1. α-cristobalite SiO$_{2}$(101) surface with 4.9 single silanol groups per nm², gain peak (mostly the symmetric C-H stretch of CH3 bonded to N) in the infrared difference spectrum (after less before, reacting groups only, field normal to the surface, 20 cm-1 line width) of the step O-SiMe3* + SiH(NMe2)3 → O-SiH(NMe2)2* + SiMe3(NMe2) (earlier: SiMe3(NMe2) binds at O-H and loses NMe2 as HNMe2), in-plane cell area of 1.6 nm²: r2SCAN+rVV10 (remark: such values missed their lab check in r2SCAN+rVV10; the product may have lower forms) harm. freq. 2972 cm^-1
2. hydroxyl-terminated α-Al$_{2}$O$_{3}$(0001) (15.3 μ-OH/nm²), band of the antisymmetric C-H stretch of CH3 bonded to Si (6 modes per cell) at the reacting site before the step O-SiMe3* + AlMe3 → O-AlMe2* + SiMe4 (earlier: SiMe3(NMe2) binds at O-H and loses NMe2 as HNMe2), in-plane cell area of 1.4 nm²: r2SCAN+rVV10 (remark: such values missed their lab check in r2SCAN+rVV10) harmonic band position averaged over modes with intensities as weights 3082 cm^-1, fundamental frequency in the Morse oscillator model 2953 cm^-1, harmonic frequency ω of the deuterated analog (D for H) 2279 cm^-1
3. wurtzite gallium(III) nitride (P6$_{3}$mc), phosphorus-vacancy pair (P$_{N}$–V$_{N}$), charge 0, Cs symmetry, local vibrational mode: the highest of 3, mainly a stretch of Ga-P, in a phonon gap: r2SCAN (remark: its lab check passed, but had no case like this) harm. freq. 466 cm^-1
4. zinc-blende GaP (F-43m), O on P's site next to O on P's site, charge +2, C2v symmetry, local vibrational mode: the 4th highest of 6 found about its light atoms, shared by the defect's O and O: r2SCAN (remark: may lie within the host's longitudinal optical band) harm. freq. 405 cm^-1
5. zinc-blende indium(III) phosphide, interstitial phosphorus (P$_{i}$), charge +1, Cs symmetry, further mode above the host's phonon bands: the 3rd highest of 3, largest on a P with 4 In as neighbours: r2SCAN harm. freq. 349 cm^-1
6. NH$_{2}$/H-terminated Si(100)-(2×1) (one of each per dimer, all NH$_{2}$ on the same side of the dimer row), band of the Si-N stretch of NH2 bonded to Si (2 modes per cell) at the reacting site after the step N-H* + HfCl4 → N-HfCl3* + HCl, in-plane cell area of 1.2 nm²: r2SCAN+rVV10 (remark: the product may have lower forms) harmonic band position averaged over modes with intensities as weights 805 cm^-1, harmonic frequency ω of the deuterated analog (D for H) 763 cm^-1
7. hydroxylated m-HfO$_{2}$(-111) surface (OH coverage: 2.3 nm⁻² terminal, 2.3 nm⁻² bridging), band of the O-H stretch of hydrogen-bonded OH bonded to two Hf (one mode per cell) at the reacting site after the step O-H* + ZrCl4 → O-ZrCl3* + HCl, in-plane cell area of 1.3 nm²: rev-vdW-DF2 (remark: such values missed their lab check in r2SCAN+rVV10; the product may have lower forms) harm. freq. 2903 cm^-1
8. adsorbate-free Mo(110), band of the C-C stretch of CH bonded to two C and Mo (mixed with the bend of CH bonded to two C and Mo; bend of CH bonded to two C and two Mo; the 3rd highest in wavenumber of 3 such; one mode per cell) at the reacting site after the step aniline → NHPh* + H* (aniline dissociates at a bond to H), in-plane cell area of 1.1 nm²: r2SCAN+rVV10 (remark: such values missed their lab check in r2SCAN+rVV10; the product may have lower forms) harm. freq. 988 cm^-1, harmonic frequency ω of the deuterated analog (D for H) 766 cm^-1
9. cubic Y2O3 (Ia-3), Hf on Y's site next to Si on Y's site, charge -1, C1 symmetry, local vibrational mode: the highest of 2 found about its light atoms, mainly a stretch of O-Si: RPBE at r2SCAN's lattice (remark: its lab check passed, but had no case like this) harm. freq. 727 cm^-1
10. hydroxylated hexagonal La$_{2}$O$_{3}$(0001) at a coverage of 10.0 OH per nm², band of the bend of OH bonded to two La (mixed with the bend of OH bonded to three La; the 2nd highest in wavenumber of 3 such; one mode per cell) at the reacting site before the step O-H* + HfCl4 → O-HfCl3* + HCl, in-plane cell area of 1.2 nm²: PBEsol (remark: such values missed their lab check in r2SCAN+rVV10; one of several forms of this termination) harm. freq. 697 cm^-1
11. β-Si3N4(0001) with 6.0 OH and 6.0 NH per nm², band of the bend of NH bonded to two Si (mixed with the antisymmetric Si-N stretch of NH bonded to two Si; 2 modes per cell) at the reacting site after the step O-H* + HfCl4 → O-HfCl3* + HCl, 1.5 nm² cell: HSE06-D3(BJ) (remark: such values missed their lab check in r2SCAN+rVV10; the product may have lower forms) harmonic band position averaged over modes with intensities as weights 1201 cm^-1
12. molybdenite (molybdenum disulphide) (P6$_{3}$/mmc), oxygen-oxygen pair (O$_{S}$–O$_{S}$), 2H polytype, at the measured lattice, charge 0, D3h symmetry, local vibrational mode: the 3rd highest of 4, shared by the defect's O and O, 2-fold degenerate: RPBE (remark: may lie within the host's longitudinal optical band) harm. freq. 475 cm^-1
13. adsorbate-free Ir(111), band of the umbrella of CH3 bonded to N (mixed with the antisymmetric deformation of CH3 bonded to N; 7 modes per cell) at the reacting site after the step Hf(NMe2)4 → Hf(NMe2)3* + NMe2*, in-plane cell area of 1.0 nm²: PBEsol (remark: such values missed their lab check in r2SCAN+rVV10; the product may have lower forms) harmonic band position averaged over modes with intensities as weights 1370 cm^-1
14. HfZrO4 (Pc), Si on Hf's site next to Ta on Hf's site, polar orthorhombic phase, Hf and Zr in alternate (001) planes, charge +1, C1 symmetry, local vibrational mode: the 2nd highest of 3, mostly of atoms other than the defect's Si: r2SCAN (remark: its lab check passed, but had no case like this) harm. freq. 879 cm^-1, ω$_{harm}$ (defect ²⁸Si → ³⁰Si) 877 cm^-1, ¹⁸O-labelled mode wavenumber in the harmonic approximation (label replacing one ¹⁶O at 1.67 Å from the Si of the defect) 850 cm^-1
15. adsorbate-free Ru(0001), band of the antisymmetric C-H stretch of CH3 bonded to C (4 modes per cell) at the reacting site after the step ZnEt2 → ZnEt* + Et*, in-plane cell area of 1.0 nm²: PBEsol (remark: such values missed their lab check in r2SCAN+rVV10; the product may have lower forms) harmonic band position averaged over modes with intensities as weights 2988 cm^-1
16. 4H-silicon carbide, carbon-oxygen pair (C$_{i}$–O$_{i}$), 4H polytype, charge -2, C1 symmetry, local vibrational mode: the 4th highest of 4 found about its light atoms, in a phonon gap: r2SCAN (remark: its lab check passed, but had no case like this) harm. freq. 661 cm^-1, harmonic frequency with ¹³C substituted for ¹²C at the defect C atom 659 cm^-1, harmonic vibrational frequency with ¹⁸O substituted for ¹⁶O at the defect O atom 660 cm^-1
17. wurtzite aluminum nitride (P6$_{3}$mc), lithium-hydrogen pair (Li$_{Al}$–H$_{i}$), charge -1, C3v symmetry, local vibrational mode: the 2nd highest of 2, mostly of atoms other than the defect's H and Li, in a phonon gap: RPBE at r2SCAN's lattice (remark: its lab check passed, but had no case like this) harm. freq. 596 cm^-1
18. zinc-blende gallium(III) arsenide (F-43m), arsenic-carbon pair (As$_{Ga}$–C$_{As}$), charge +1, C3v symmetry, local vibrational mode: the highest of 2, 2-fold degenerate: r2SCAN harm. freq. 517 cm^-1, harmonic vibrational frequency (64-site supercell, single k-point) 523 cm^-1, harmonic frequency with ¹³C substituted for ¹²C at the defect C atom 498 cm^-1
19. adsorbate-free Cu(111), band of the bend of CH bonded to two C and Ru (mixed with the C-C stretch of CH bonded to two C and Ru; the highest in wavenumber of 6 such; 2 modes per cell) at the reacting site after the step RuCp2 → Ru(C5H5)* + C5H5*, in-plane cell area of 0.9 nm²: r2SCAN+rVV10 (remark: such values missed their lab check in r2SCAN+rVV10; the product may have lower forms) harmonic band position averaged over modes with intensities as weights 1425 cm^-1, harmonic frequency ω of the deuterated analog (D for H) 1307 cm^-1
20. amorphous InGaZnO$_{4}$ surface with 6.9 OH groups per nm², band of the bend of OH bonded to Ga (2 modes per cell) at the reacting site before the step O-H* + O-SiH2(NHtBu)* → (O)2SiH2* + tBuNH2 (earlier: SiH2(NHtBu)2 binds at O-H and loses NHtBu as tBuNH2), in-plane cell area of 1.2 nm²: r2SCAN+rVV10 (remark: such values missed their lab check in r2SCAN+rVV10; one small patch, and a learned potential made the glass) harmonic band position averaged over modes with intensities as weights 825 cm^-1
21. clean Si$_{0.75}$Ge$_{0.25}$(001) with the 2×1 reconstruction, band of the antisymmetric P-H stretch of PH2 bonded to Si (one mode per cell) at the reacting site after the step PH3(g) → PH2* + H* (at the two atoms of one dimer (bare Si and bare Si)), in-plane cell area of 2.4 nm²: rev-vdW-DF2 (remark: the product may have lower forms) harm. freq. 2268 cm^-1